Calculated properties

1. aqueous conversion of [Zn(C5H7O2)(OH)(H2O)3] (octahedral, singlet, ligand bound by 2 carbonyl O) to [Zn(C5H7O2)(OH)(H2O)2] (trigonal bipyramidal, singlet, ligand bound by 2 carbonyl O), balanced by liquid water; ligand, in any protonation state: acetylacetonate: PBE0-D3(BJ)/SMD//B3LYP-D4 with no outer waters (remark: not checked against measurements) standard Gibbs energy change at 25 °C -8.7 kJ/mol
2. aqueous conversion of [TaCl2(OH)4]⁻ (octahedral, singlet) to [TaOCl2(OH)2(H2O)]⁻ (octahedral, singlet), balanced with H2O(l): ωB97M-V/SMD//B3LYP-D4 with no outer waters (remark: not checked against measurements) standard Gibbs energy change at 25 °C 7.3 kJ/mol
3. aqueous conversion of [InF3(H2O)4] (pentagonal bipyramidal, singlet) to [InF3(H2O)3] (octahedral, singlet), balanced with H2O(l): r²SCAN-D4/SMD//B3LYP-D4 with no outer waters (remark: not checked against measurements) standard Gibbs energy change at 25 °C -15.8 kJ/mol
4. the aqueous conversion of [Zn(NH2OH)(OH)(H2O)4]⁺ (octahedral, singlet, ligand bound by 1 amine N, protonated at O on N) to [Zn(NH2OH)(OH)(H2O)3]⁺ (trigonal bipyramidal, singlet, ligand bound by 1 amine N, protonated at O on N), balanced by liquid water; ligand, in any protonation state: hydroxylamine: ωB97M-V/SMD//B3LYP-D4 with no outer waters (remark: not checked against measurements) standard Gibbs energy change at 25 °C 6.5 kJ/mol